{"compound": "palladium cluster (n = 4) on a bare RuAl(110) substrate", "system": "lowest total energy among the structures sampled, no cluster-surface reaction", "method": "r2SCAN+rVV10", "remark": "this method missed its lab check; the program warned about an electronic state; the slab's magnetism may be an artefact", "island binding energy per atom with respect to well-separated adatoms (> 0 if bound) [eV]": 0.09, "dissociation energy for loss of one atom as an isolated adatom [eV]": 0.14, "Eb = (E_slab + n E_atom − E_cluster/slab)/n [eV]": 4.40, "energy required to break up into separate 2- and 2-atom clusters on the surface [eV]": 0.20}
{"compound": "diffusion of the pair of substitutional P and a vacancy on Ni sites along the (011) twin boundary in MnP-type NiSi", "method": "RPBE", "remark": "not checked against measurements; a path might leave an antisite behind; the defect's lowest form includes an antisite, and might come apart", "lowest-direction migration energy relative to bulk [eV]": -0.17, "migration barrier in the easiest direction minus the bulk's, plus the segregation energy [eV]": -0.71}
{"compound": "the aqueous conversion of [Co(C3H4N2)2(OH)(H2O)2]⁺ (trigonal bipyramidal, quartet, ligand bound by 2 ring N, protonated at ring N ×2) to [Co(C3H4N2)2(OH)(H2O)]⁺ (tetrahedral, quartet, ligand bound by 2 ring N, protonated at ring N ×2)", "system": "balanced by liquid water; ligand, in any protonation state: imidazole", "method": "ωB97M-V/SMD//B3LYP-D4 with 12 explicit outer waters and a learned potential's vibrations", "remark": "not checked against measurements; unsure by about 10 kJ/mol", "change in standard Gibbs free energy at 25 °C [kJ/mol]": 21.0}
{"compound": "initially bare TiN(100), then modified (N replaced by 2 O: 11.2 per nm²)", "system": "recoil ejection of Ti from the surface, kick along the outward normal to the Ti atom, which has 5 Ti-O bonds to the surface and lies 0.44 Å below the highest atom, 0.71 nm² cell at 0 K, one trajectory after a recoil of 11.6 eV", "method": "r2SCAN molecular dynamics", "ΔE_pot at 8.05 fs [eV]": 1.29, "ΔE_pot at 16.75 fs [eV]": 2.67, "ΔE_pot at 24.8 fs [eV]": 3.98, "ΔE_pot at 36.21 fs [eV]": 6.00, "ΔE_pot at 50.79 fs [eV]": 6.90, "ΔE_pot at 67.63 fs [eV]": 8.12}
{"compound": "clean RuO2(110)", "system": "ordered monolayer of the sulfonic acid C12H26O3S (R-SO3H → RSO3* + H*, R = dodecyl, H* on a surface anion), 2-molecule cell, 3.4 molecules/nm²", "method": "optB88-vdW on rev-vdW-DF2 geometries", "remark": "this kind of calculation missed its lab check; r2SCAN+rVV10's magnetism here may be an artefact; such changes were mostly too negative; noisy by about 0.05 eV; without spin, though the layer may be magnetic", "work function shift ΔΦ on coating [eV]": -0.11}
{"compound": "diamond cubic Si", "space_group": "Fd-3m, No. 227", "system": "bismuth at a substitutional site adjacent to a native silicon interstitial, M_tot = 1 μ_B at q = +2, M_tot = 0 μ_B at q = +1, metastable state at q = +1", "method": "r2SCAN meta-GGA", "remark": "one charge is never the lowest (negative U); it has rearranged away from the named sites; the pair isn't bound at some charges; such barriers missed their lab check, and real ones can be far lower", "Marcus activation energy for electron capture by the defect in charge state +2 [eV]": 0.16, "hole capture barrier Eb (classical, CCD, initial charge state q = +1) [eV]": 0.00, "Eb (Marcus), hole capture, q = +1 [eV]": 0.00}
{"compound": "HfO2", "space_group": "Pca21", "system": "F on O's site next to Sc on Hf's site, charge +1, spin 1/2, on the O site with 3 Hf at a mean 2.10 Å, about C1 symmetry, nucleus: Sc with 6 O at 2.08 to 2.27 Å and 1 F at 2.15 Å, part of the defect, 2.27 Å from the atom with the most spin", "method": "HSE06 hybrid DFT", "remark": "transition-metal guests' couplings missed their lab check; a lower, rearranged state exists; the electron may be partly the host's own", "⁴⁵Sc principal hyperfine coupling constant (smallest in magnitude) [MHz]": -6.93, "⁴⁵Sc A-tensor principal component of intermediate magnitude [MHz]": -9.21, "principal ⁴⁵Sc hyperfine coupling constant (largest in magnitude) [MHz]": -9.83, "core contribution to the ⁴⁵Sc Fermi contact term [MHz]": 1.01}
{"compound": "monoclinic ZrO2", "space_group": "P21/c", "system": "Si on Zr's site next to interstitial O, charge -1, spin 1/2, about C1 symmetry, nucleus: O with 4 Zr at 2.15 to 2.26 Å and 1 O at 2.37 Å, 3.95 Å from the atom with the most spin", "method": "DD-PBE0 on HSE06 geometries", "remark": "this charge is never the stable one", "¹⁷O isotropic hyperfine coupling constant [MHz]": -4.95, "uniaxial hyperfine constant b of the oxygen-17 nucleus (A∥ = a + 2b) [MHz]": -2.75, "quadrupolar coupling constant χ of oxygen-17 [MHz]": 1.27, "atomic spin population (Voronoi partitioning) [electrons]": 0.015}
{"compound": "reaction in which Br2 in water oxidizes the gallium–antimony bond of the GaSb model cluster GaCl2(H2O)-SbH2", "system": "multistep oxidation in 1 M etchant with 3 extra explicit solvent waters", "method": "r2SCAN-D4/SMD//B3LYP-D4", "remark": "this method missed its lab check; the change with temperature is unreliable; a deeper minimum may come first, from which it would be higher; rough, as its top isn't a saddle; the metal has fewer neighbors than in many solids, so may react far more easily than its film; the metal may hold too few waters; ωB97M-V's barriers on metals are below measured ones", "base-10 logarithm of the per-bond Eyring rate in s⁻¹ at 80 °C and an etchant concentration of 1 mol L⁻¹": 10.0}
{"compound": "Ni(EtCp) adsorbed on Al-terminated Ni2Al3(10-11)", "method": "rev-vdW-DF2", "q_ads (Bader) [e]": -1.81, "change in work function due to adsorption of one adsorbate per 1.21 nm² [eV]": -0.39, "wavenumber of the stiffest harmonic adsorbate mode [cm⁻¹]": 3142}
{"compound": "polar orthorhombic (Pca21) ZrO2 with N on 1.56% of the anion sites and Cl on 1.56% of the anion sites", "system": "stress-free, Zr32O62NCl cell", "method": "DFT-LDA", "remark": "not checked against measurements", "calculated band-gap energy (counting any defect levels) [eV]": 3.61}
{"compound": "a-InGaZnO4 model prepared by cooling at 270 K/ps", "system": "O atom (bonded to 2 Ga and 1 Zn; 3.43 Å from the defect) at an O vacancy with one H 2.3 Å away (charge -1; as H on metal; the missing O was bonded to 2 In and 2 Zn; the metals nearest to the vacant site are Zn at 1.6 Å, In at 1.8 Å, Zn at 1.9 Å, In at 2.3 Å and Ga at 3.4 Å)", "method": "HSE06 on r2SCAN geometries", "remark": "such values missed their lab check; a learned potential made the glass; it may ionize in a larger cell; metals trap two of the electrons, and in HSE06 such forms are almost never as stable as charge +1", "¹⁷O QCC (C_Q) [MHz]": 5.90}
{"compound": "Zr solute at the Σ13 (510)/[001] symmetrical tilt grain boundary of bcc Mo", "system": "solute coverage of one atom per 0.76 nm²", "method": "RPBE", "remark": "the same calculation in r2SCAN missed its lab check", "lowest segregation energy, referenced to a substitutional site in bulk Mo (negative values favour segregation) [eV]": -1.18}
{"compound": "diamond (C)", "system": "beryllium at a substitutional site adjacent to beryllium at a substitutional site, charge 0, spin 1, about C3v symmetry, nucleus: Be with 3 C at 1.77 Å and 1 Be at 1.86 Å, part of the defect, 1.77 Å from the atom with the most spin", "method": "HSE06 hybrid DFT", "l = 1 component of the spin population in the atom's PAW sphere [electrons]": 0.113}
{"compound": "pristine MgO(100) surface", "system": "ligand transfer O* + PCl3 → O-PCl2* + Cl*, which hands Cl to a top Mg atom (originally bonded to 5 O), A = 1.41 nm² per surface cell", "method": "RPBE//r2SCAN+rVV10", "remark": "not checked against measurements; a higher saddle may lie on the way; the saddle covers only a later part of the step; the saddle covers only part of the step; the saddle may be that of another motion", "energy barrier for the back reaction [eV]": 0.00}
{"compound": "germanium dangling bond with two Si back-bonds and one Ge back-bond near the SiO2/Si0.5Ge0.5(001) interface, Si0.5Ge0.5 relaxed", "system": "0.9 Å into the Si0.5Ge0.5 from interface 1, total charge 0, reaction: Ge• + H2S → Ge-SH + H", "method": "r2SCAN+rVV10", "remark": "one path at one site in one model; the released atom ends up bonded, not free; not checked against measurements", "formation energy of the initial state from the neutral dangling bond and gas-phase H2S [eV]": -0.06, "ΔEFS vs. DB⁰ + H2S(g) [eV]": 0.24}
{"compound": "(100) surface of HfF4", "system": "reaction Hf* + 4 F* + 2 Hdmae(g) → Hf vacancy + HfF2(dmae)2(g) + 2 HF(g) (dmae = 2-dimethylaminoethoxide) at a top Hf atom (originally bonded to 6 F), A = 1.52 nm² per surface cell", "method": "rev-vdW-DF2//r2SCAN+rVV10", "remark": "r2SCAN+rVV10 missed its lab check on which materials etch", "overall reaction energy per atom removed [eV]": 2.48}
{"compound": "zinc-blende ZnS", "system": "titanium dopant on a zinc site, most stable geometry for each charge state", "method": "HSE06 hybrid DFT", "remark": "not checked against measurements", "formation energy relative to the unstrained crystal at -1.5% hydrostatic volume strain, charge +2, Fermi energy at the valence band edge [meV]": 95, "formation energy relative to the unstrained crystal at +1.5% hydrostatic volume strain, charge +2, Fermi energy at the valence band edge [meV]": -94, "strain-induced change in formation energy of the defect in charge state +2 with the Fermi level at the valence band maximum, most favourable orientation, (001) biaxial strain of -2% [meV]": 207, "strain-induced change in formation energy of the defect in charge state +2 with the Fermi level at the valence band maximum, most favourable orientation, (001) biaxial strain of +2% [meV]": 76, "strain-induced shift in formation energy for the lowest-energy defect orientation, uniaxial stress along [110], -1% strain, q = +2, EF = E_VBM [meV]": 108, "strain-induced shift in formation energy for the lowest-energy defect orientation, uniaxial stress along [110], +1% strain, q = +2, EF = E_VBM [meV]": 23}
{"compound": "gas-phase dissociative ionization e⁻ + AsCl2(OiPr) → AsCl(OiPr) + Cl⁺ + 2 e⁻", "method": "r2SCAN-D4//ωB97X-D3(BJ)", "remark": "not checked against measurements", "Eth (thermochemical, 0 K) [eV]": 16.44}
{"compound": "the gas-phase protolysis ZrCl3I + HI → ZrCl2I2 + HCl", "method": "transition-state theory with Eckart tunneling on r2SCAN-D4//ωB97X-D3(BJ)", "remark": "the same calculation in ωB97M-V missed its lab check on rates", "log₁₀[k∞(100 °C)/(cm³ molec⁻¹ s⁻¹)]": -16.6, "log₁₀[k∞(200 °C)/(cm³ molec⁻¹ s⁻¹)]": -15.8, "log₁₀[k∞(300 °C)/(cm³ molec⁻¹ s⁻¹)]": -15.3, "log₁₀[k∞(400 °C)/(cm³ molec⁻¹ s⁻¹)]": -14.9}
{"compound": "initial intermediate in aqueous-phase Hf–O bond breaking by H3PO4 in the Hf(OH)3–OHf(OH)3 cluster model of HfO2", "system": "2 further explicit waters, etchant at 1 mol/L, a path on which the metal first binds the new group; at this point: with the bond whole and a new group other than water on the metal", "method": "ωB97M-V/SMD//B3LYP-D4", "WBI(Hf–O_leaving)": 0.84, "partial charge on the central Hf from IAO population analysis [e]": 1.73, "IAO-derived partial atomic charge on the O being displaced [e]": -0.84}
{"compound": "layered hexagonal (held flat) GaN with Sr on 4.17% of the cation sites and Hf on 4.17% of the cation sites", "system": "stress-free, one quasi-random Ga44Sr2Hf2N48 cell", "method": "r2SCAN+rVV10", "mean qB(Ga) [e]": 1.69, "mean qB(Sr) [e]": 1.41, "mean qB(Hf) [e]": 2.39, "mean qB(N) [e]": -1.71}
{"compound": "amorphous Ga-Zn oxide (Ga:Zn = 5:1)", "system": "Ga atom (bonded to 4 O at 1.83 to 1.85 Å), defect-free, quenched sample 8", "method": "LAK on r2SCAN geometries", "remark": "such values missed their lab check; a learned potential made the glass", "NQCC C_Q for Ga-71 [MHz]": -18.5}
{"compound": "bixbyite (Ia-3) In2O3 with a hydroxylated (111) face carrying bridging OH at an areal density of 3.4 nm⁻²", "system": "C atom (in C9H21O3Ti; bonded to 3 H and C; one of 6 alike) of the adsorbed product of the step O-H* + Ti(OiPr)4 → O-Ti(OiPr)3* + iPrOH, 0.56 nm⁻² coverage", "method": "PBEsol ΔSCF on r2SCAN+rVV10 geometries", "remark": "not checked against measurements; the product may have lower forms", "core-level C 1s binding-energy shift (relative to C bonded to 3 H and C in gaseous Ti(OiPr)4) [eV]": -0.82}
{"compound": "neutral hydrolysis in water of the Si–C linkage in Si(OH)3–C6H5 (cluster model of a low-k film as made or after plasma exposure)", "system": "+3 explicit H2O, pure H2O, direct, no adduct", "method": "PBE0-D3(BJ)/SMD//B3LYP-D4", "remark": "this method missed its lab check", "largest free energy barrier at 25 °C measured from the reactants or any preceding minimum [kJ/mol]": 160.0, "per-bond log10 TST rate (rate in s⁻¹) in water alone at T = 25 °C": -15.2}
{"compound": "La2Si2O7 in non-crystalline form", "system": "reaction Si-O + H2S → Si-SH + H-O of one molecule with one Si-O bond, single site picked for low TS energy, d(Si–O) = 1.61 Å, attacked Si coordination 4 O, leaving O coordination 1 Si + 2 La, angles to the bond at that O = 99°, 109°", "method": "PBE0-D3(BJ) on r2SCAN+rVV10 geometries", "remark": "barely checked against measurements; a learned potential made the glass; other bonds change too; probably about 0.2 eV too low, to judge by coupled cluster on molecules; the search is unsure in glasses with a metal; the attacked bond doesn't fully break", "transition-state energy relative to the gas-phase molecule and pristine glass [eV]": 1.43}
{"compound": "amorphous In-Ga-Zn-O (In:Ga:Zn = 1:4:1)", "system": "Ga atom (bonded to 4 O; 2.76 Å from the defect) at an O vacancy holding one H (charge -1; as H on metal; the missing O was bonded to 1 In, 1 Ga and 1 Zn; nearest metals Zn at 2.2 Å, Ga at 2.2 Å, In at 2.5 Å, Ga at 2.8 Å and Zn at 3.1 Å)", "method": "LAK on r2SCAN geometries", "remark": "such values missed their lab check; a learned potential made the glass; it may ionize in a larger cell; metals trap two of the electrons, and in HSE06 such forms are almost never as stable as charge +1", "NQCC C_Q for Ga-71 [MHz]": 16.9}
{"compound": "gaseous Ru(CO)4(py)", "system": "name: tetracarbonyl(pyridine)ruthenium", "method": "binary-encounter-Bethe (BEB) theory on Hartree-Fock orbitals with an ωB97M-V threshold", "remark": "not checked against measurements", "peak total electron-impact ionisation cross-section [Å²]": 26.7, "electron energy at which the ionization cross section peaks [eV]": 86}
{"compound": "rutile TiO2", "system": "palladium dopant on a titanium site, charge -1, spin 1/2, about D2h symmetry, nucleus: Ti with 6 O at 1.88 to 2.01 Å, 2.91 Å from the atom with the most spin, mean of 2 alike", "method": "DD-PBE0 on HSE06 geometries", "remark": "not checked against measurements", "⁴⁷Ti QCC [MHz]": 20.9}
{"compound": "reaction H2* → 2 H* on Ru/Si-terminated CsCl-type RuSi(110) precovered with 6.2 P per nm²", "system": "lateral cell area: 0.97 nm²", "method": "rev-vdW-DF2", "remark": "this method missed its lab check on clean surfaces' barriers", "activation energy from the adsorbed reactant [eV]": 0.71, "reverse activation energy relative to the separately adsorbed products [eV]": 0.75, "apparent activation energy relative to the gas-phase reactant [eV]": 0.62}
{"compound": "wurtzite GaN", "space_group": "P63mc", "system": "Mn on Ga's site next to Zn on Ga's site, charge -1, spin 2, about Cs symmetry, nucleus: Ga with 4 N at 1.93 to 1.95 Å, 3.21 Å from the atom with the most spin, mean of 2 alike", "method": "PBEsol on HSE06 geometries", "remark": "the isotropic part lacks core polarization", "isotropic hf interaction constant a of ⁶⁹Ga [MHz]": 18.9, "anisotropic part (A∥ − a_iso)/2 of the ⁶⁹Ga hyperfine interaction [MHz]": 0.89}
{"compound": "intact Al–O bond close to the Al2O3/In0.5Ga0.5As(001) interface with As termination", "system": "1.0 Å into the amorphous Al2O3 from interface 1, the upper As-terminated (001) face of In0.5Ga0.5As against Al2O3, total charge 0, reaction: Al-O + HCl → Al-Cl + H-O", "method": "r2SCAN+rVV10", "remark": "one path at one site in one model; the bonds that change differ from those named; an end point may not be fully relaxed; more than one step, with one saddle converged; not checked against measurements", "ETS − E(site⁰) − E(HCl, gas) [eV]": 1.65}